Q: What does rev-vdW-DF2 give for Ge2SbScS5 (P3m1)?
A: The harmonic average of the effective mass of holes over crystal directions is 1.295 m_0.

Task: estimate the GFN1-xTB (tight binding) result for Ga3PAs2 (P3m1).
Answer: bulk modulus B 61 GPa

Q: What does PET-MAD-S 1.6 (machine-learned potential) give for In2Al2As3Bi (Pm)?
A: The lowest Γ-point phonon frequency excluding acoustic modes (imaginary reported as negative) is 44.82 1/cm.

Q: What does DFT (r2SCAN) give for Sr6ZnV2O12 (C2/m)?
A: The calculated E_g sampled on the k-grid (possibly larger than the full-zone gap, set to 0 when less than 0.1 eV) is 1.19 eV.